| Crystal | Symmetry | System | Theory | Result |
|---|---|---|---|---|
| MnZn₃Te₄ | No. 160 | spins parallel | DFT-PBEsol | maximum site-projected spin moment 4.142 μB |
| Rb₂VCl₂Br₄ | No. 139 | spins parallel | rMS-RPBEl | net spin moment 0.11 μ_B/atom |
| Rh₂Co₂PtAl₅ | No. 12 | - | DFT-PBEsol | calculated bandgap energy 0.00 eV |
| Ca₂NiAu₃Ga₄ | No. 115 | +1.2% biaxial strain in the (100) plane | r²SCAN+rVV10 | volume per atom 19.2 Å³/atom |